{"formula": "In2O3 in the amorphous state", "case": "O atom (bonded to 4 In; 3.29 Å from the defect) at interstitial H (charge -1; as a hydroxyl; nearest metals In at 2.7 Å, In at 2.8 Å, In at 2.9 Å, In at 3.0 Å and In at 3.1 Å)", "xc": "r2SCAN meta-GGA", "remark": "such values missed their lab check; a learned potential made the glass; it may ionize in a larger cell; metals trap two of the electrons, and in HSE06 such forms are almost never as stable as charge +1", "quadrupole coupling C_Q of ¹⁷O [MHz]": -2.04, "field-gradient asymmetry η": 0.57}
{"formula": "reaction Ru(EtCp)(dmpd)* → Ru(CH3C(CH)CHC(CH2)CH3)(EtCp)* + H* on Ru(0001) precovered with 1.3 dmpd per nm²", "case": "1.59 nm² cell, dmpd: 2,4-dimethylpentadienyl", "xc": "harmonic transition-state theory on r²SCAN+rVV10//rev-vdW-DF2", "remark": "the same calculation in rev-vdW-DF2 missed its lab check on clean surfaces' barriers; any barrier to entering the layer is left out; may be too fast, as any rise to the separated fragments isn't counted", "log10 of the reaction probability per collision from the gas (300 °C, if the layer doesn't block it)": 0.0}
{"formula": "amorphous In-Ga-Zn oxide (In:Ga:Zn = 4:2:3)", "case": "O atom (bonded to 1 In and 3 Zn; 2.94 Å from the defect) at interstitial H (charge -1; as a hydroxyl; nearest metals Zn at 2.3 Å, Zn at 2.5 Å, Zn at 2.7 Å, In at 2.7 Å and In at 2.8 Å)", "xc": "LAK on r²SCAN geometries", "remark": "such values missed their lab check; a learned potential made the glass; it may ionize in a larger cell; metals trap two of the electrons, and in HSE06 such forms are almost never as stable as charge +1", "quadrupole coupling C_Q of ¹⁷O [MHz]": -3.05}
{"formula": "free-standing HfO2 slab (parent phase: polar orthorhombic Pca21, orientation: (011), cation layers: 8)", "case": "polar axis [001], adsorbates: Cl⁻ (positive face) and H⁺ (negative face), 1 each per 37 Å²", "xc": "r²SCAN+rVV10", "remark": "not checked against measurements", "mean cation Bader charge in cation layer 1 (counted from the polarization's positive face) [e]": 2.59, "mean cation Bader charge in cation layer 2 (counted from the polarization's positive face) [e]": 2.64, "mean cation Bader charge in cation layer 3 (counted from the polarization's positive face) [e]": 2.66, "mean cation Bader charge in cation layer 4 (counted from the polarization's positive face) [e]": 2.66, "mean cation Bader charge in cation layer 5 (counted from the polarization's positive face) [e]": 2.66, "mean cation Bader charge in cation layer 6 (counted from the polarization's positive face) [e]": 2.66}